bare Ta(110) slab, surface Ta atom (bonded to 10 Ta, and to Ge of the adsorbate; 0.1 Å above the adsorbate-free surface's top heavy atom) beside reacted GeH4 (split into GeH (on Ta) and 3 × H (on Ta)), coverage 0.81 per nm² / r2SCAN ΔSCF on r2SCAN+rVV10 geometries (remark: its lab check passed, but had no case like this; other products may be lower) / binding energy of the Ta 4f7/2 photoemission line (zero at the Fermi level, calibrated using one measured line) 22.08 eV / EB(Ta 4f7/2) − EB(substrate Ta 4f7/2) 0.51 eV / initial-state Ta 4f7/2 chemical shift referenced to the substrate signal 0.65 eV / Ta 4f7/2 core-level shift from the substrate line (final-state part only) -0.14 eV
distorted form of the adsorbate-free c-TaN(100) surface, surface Ta atom (bonded to 5 N, and to N of the adsorbate; 0.4 Å below the adsorbate-free surface's top heavy atom; one of 2 alike) beside intact adsorbed W(NtBu)2(NMe2)2, coverage 0.65 per nm² / RPBE ΔSCF on r2SCAN+rVV10 geometries (remark: its lab check passed, but had no case like this; the thin slab distorts; the surface is metastable, as it has a lower form; the slab is probably too thin, so it may be 0.4 eV off; its calibration, in a metal, may not carry over; at best metastable, as a reacted form is lower; a bond of the surface opens) / binding energy of the Ta 4f7/2 photoemission line (zero at the Fermi level, calibrated using one measured line) 23.73 eV